First-principles data

HSE06+D3(BJ) gives rhombohedral Ca2N (calcium nitride) (R-3m) a lowest optical phonon at the zone centre (negative if imaginary) of 180.6 cm⁻¹.

HSE gives ScTlS2 (R-3m) a lowest optical phonon at the zone centre (negative if imaginary) of 50.13 cm⁻¹.

PET-MAD-S 1.6 (machine-learned potential) predicts that orthorhombic CdGeNa2S4 (Pmn2_1) has a lowest optical phonon at the zone centre (negative if imaginary) of 31.00 cm⁻¹.

rigid-ion Morse (force field) predicts that MgSc2SiO6 (P-6m2) has a lowest optical phonon at the zone centre (negative if imaginary) of -69.66 cm⁻¹.

MACE-MPA-0 (machine-learned potential) gives orthorhombic intermetallic Pt5Al7 (Amm2) a lowest optical phonon at the zone centre (negative if imaginary) of 25.25 cm⁻¹.

MEAM (force field) predicts that tetragonal intermetallic Co8Pt (I4/mmm) has a lowest optical phonon at the zone centre (negative if imaginary) of 131.6 cm⁻¹.

GGA-PBEsol predicts that antiperovskite Cu4N has a lowest optical phonon at the zone centre (negative if imaginary) of 80.67 cm⁻¹.

GGA-PBEsol gives L12 Pd3Ti a lowest optical phonon at the zone centre (negative if imaginary) of 143.9 cm⁻¹.

GGA-PBEsol predicts that tetragonal intermetallic Mn2AgAl3 (P4/mmm) has a lowest optical phonon at the zone centre (negative if imaginary) of 71.32 cm⁻¹.

PET-MAD-S 1.6 (machine-learned potential) gives tetragonal Ag2BaF2PbTe2 (P4mm) a lowest optical phonon at the zone centre (negative if imaginary) of -48.78 cm⁻¹.

MACE-MPA-0 (machine-learned potential) gives orthorhombic intermetallic Ni3Cu3Ga2 (Pmmm) a lowest optical phonon at the zone centre (negative if imaginary) of 115.1 cm⁻¹.

r²SCAN predicts that rhombohedral CoAgSb6 (cobalt silver antimonide) (R-3) has a lowest optical phonon at the zone centre (negative if imaginary) of 37.84 cm⁻¹.

PET-OMAD-S+D3(BJ) (machine-learned potential) predicts that tetragonal CO2 (P4_2/mnm) (at 0.5 GPa) has a lowest optical phonon at the zone centre (negative if imaginary) of 97.17 cm⁻¹.

GFN1-xTB (tight binding) gives rhombohedral Ga7P5Sb2 (R3m) a lowest optical phonon at the zone centre (negative if imaginary) of 23.18 cm⁻¹.

MACE-MPA-0 (machine-learned potential) gives monoclinic Nb2V2Si3 (niobium vanadium silicide) (C2/m) a lowest optical phonon at the zone centre (negative if imaginary) of 88.63 cm⁻¹.

LDA gives tetragonal intermetallic CoAu3 (I4/mmm) (remark: not the ground state) a lowest optical phonon at the zone centre (negative if imaginary) of 95.30 cm⁻¹.